| compound | symmetry | functional | result |
|---|---|---|---|
| Ca7NiMo8O32 | P1, no. 1 | DFT-r2SCAN | Debye-averaged speed of sound 3.20 km s⁻¹; highest acoustic velocity v_max over all propagation directions 6.09 km s⁻¹; lowest elastic wave velocity along any direction 2.42 km s⁻¹; longitudinal acoustic impedance of the polycrystalline aggregate 23.4 MRayl; minimum lattice thermal conductivity at 300 K (Cahill model) 1.00 W/m-K |
| Ag2InGaTe2Se2 | C2 | DFT-HSE06 | calculated minimum direct band gap 1.15 eV |
| Mg3Zn2Te5 | I-4m2 | r²SCAN+rVV10 | heat of formation -0.82 eV/atom |
| catamarcaite (Cu6GeWS8) | - | DFT-r2SCAN | incompressibility 66 GPa |